Simulation summary

TiTa$_5$Ge$_3$ (space group R3, rhombohedral) was studied in optB88-vdW, where its calculated band-gap energy equals 0.0 eV.

TaMn (space group Pm$\bar{3}$m, cubic) was studied in HSE06, where its calculated band-gap energy equals 0.0 eV.

LiPtPd$_2$ (space group Cmmm, orthorhombic) was studied in HSE06, where its calculated band-gap energy equals 0.0 eV.

AuAg$_6$In$_2$ (space group C2/m, monoclinic) was studied in PBEsol, where its calculated band-gap energy equals 0.0 eV.

a (100)-oriented Ni$_6$SnTeSe surface (space group I4mm, tetragonal) (film 5.6 angstroms in thickness) was studied in HSEsol, where its calculated band-gap energy equals 0.0 eV.

Within r²SCAN, CoRh$_3$Sb$_8$ (space group P1, triclinic) is found to have a calculated band-gap energy of 0.0 eV.

a (110)-oriented orthorhombic BaVS$_3$ surface (film 17.2 angstroms in thickness) was studied in HISS (remark: doubtful), where its calculated band-gap energy equals 0.5 eV.

Within HSE12s, a (100)-oriented BaMgAg surface (space group P4/nmm, tetragonal) (film 11.7 angstroms in thickness) is found to have a calculated band-gap energy of 0.0 eV.

Within HSE06, a (100)-oriented Cd$_4$ZnS$_4$Te surface (space group I$\bar{4}$m2, tetragonal) (film 8.3 angstroms in thickness) is found to have a calculated band-gap energy of 1.8 eV.

The (100) surface of MgTl2SiSe4 (space group I-42m) (11.9 Å film) was studied in r²SCAN, where its calculated band-gap energy equals 1.1 eV.

Within PBEsol+DMFT, Nb$_2$SnTe$_6$ (space group C2/m, monoclinic) is found to have a calculated band-gap energy of 0.0 eV.

CaGa2AsPO7 (space group R3) was studied in PBEsol, where its calculated band-gap energy equals 3.5 eV.